With r2SCAN on r2SCAN+rVV10 geometries, we obtain for reacted SiMe3Cl (split into C3H7Si (on Ti), 2 × H (on Ti) and Cl (on Ti)) on Ti(0001) (clean surface) (adsorbed at a surface density of 0.84 × 10¹⁴ per cm²) (remark: other products may be lower) a Φ_(surface+adsorbate) of 3.81 eV.
With r2SCAN on r2SCAN+rVV10 geometries, we obtain for intact adsorbed Hf(OiPr)4 on Mo(110) (clean surface) (adsorbed at a surface density of 0.65 × 10¹⁴ per cm²) a Φ_(surface+adsorbate) of 3.36 eV.
Calculations on intact adsorbed SiH(NMe2)3 on structurally distorted (100)-oriented cubic TaN with a bare surface (adsorbed at a surface density of 0.65 × 10¹⁴ per cm²) with r2SCAN on r2SCAN+rVV10 geometries (remark: the thin slab distorts; the surface is metastable, as it has a lower form) yield a Φ_(surface+adsorbate) of 2.67 eV.
Calculations on the adsorbed product of the step ZnEt* → Zn* + Et* (earlier: ZnEt2 dissociates at its bond to Et) on Al(111) (clean surface) (adsorbed at a surface density of 0.91 × 10¹⁴ per cm²) with r2SCAN on r2SCAN+rVV10 geometries (remark: the product may have lower forms) yield a Φ_(surface+adsorbate) of 4.04 eV.
With r2SCAN on r2SCAN+rVV10 geometries, we obtain for reacted Hf(NMe2)4 (turned into C8H27HfN4 (with H3 from the slab, on O)) on TiN(111) with a complete O monolayer at the would-be N positions and 1/3 ML of H bound to O (adsorbed at a surface density of 0.62 × 10¹⁴ per cm²) (remark: an idealized termination; other products may be lower) a Φ_(surface+adsorbate) of 2.09 eV.
Calculations on intact adsorbed AlMe2(OiPr) on W(110) (clean surface) (adsorbed at a surface density of 0.88 × 10¹⁴ per cm²) with r2SCAN on r2SCAN+rVV10 geometries (remark: at best metastable, as a reacted form is lower) yield a Φ_(surface+adsorbate) of 4.07 eV.
Calculations on intact adsorbed acetic acid on Ta(110) (clean surface) (adsorbed at a surface density of 0.81 × 10¹⁴ per cm²) with r2SCAN on r2SCAN+rVV10 geometries (remark: at best metastable, as a reacted form is lower) yield a Φ_(surface+adsorbate) of 4.01 eV.